Calculated properties

Within PBEsol on r2SCAN geometries, Sb substituted at the Ta position in non-crystalline Cu$_{50}$Ta$_{50}$ (site-averaged) (remark: the same calculation in r2SCAN missed its lab check; a learned potential made the glass; only 2 sites gave a value; sites were chosen for an easy hop of the host's atom) is found to have an activation energy of the vacancy hop relative to Ta's own (barrier difference less binding) of -0.41 eV.